DFT results

At the ωB97M-V//r2SCAN+rVV10 level, the etch step (*Si)2(*SiH)SiCl + HCl(g) → (*Si)(*SiH)SiCl2 + *SiH (HCl breaking the Si-Si back bond) on Si(100)-(2×1):H with one H on each dimer atom (cell area 1.18 nm²) (remark: not checked against measurements) shows an adsorption energy before reaction (negative if bound) of -0.19 eV.